According to r2SCAN+rVV10, a tetragonal PbZr<sub>0.5</sub>Ti<sub>0.5</sub>O<sub>3</sub>(001) film (space group P4mm) between two short-circuited LaO-terminated LaNiO<sub>3</sub>(001) electrodes (17 cation planes thick, ending in (Zr,Ti)O2, ordered alloy, cubic perovskite LaNiO3 strained to fit the film, abrupt single-domain model, planes counted from the interface that the polarization points away from) (remark: not checked against measurements; the electrode is strained by up to 5.1%) has a N(E<sub>F</sub>) in cation plane 13 of 0.00033 per eV per cation, a N(E<sub>F</sub>) in cation plane 14 of 0.00044 per eV per cation, a N(E<sub>F</sub>) in cation plane 15 of 0.016 per eV per cation, a N(E<sub>F</sub>) in cation plane 16 of 0.0043 per eV per cation and a N(E<sub>F</sub>) in cation plane 17 of 0.17 per eV per cation.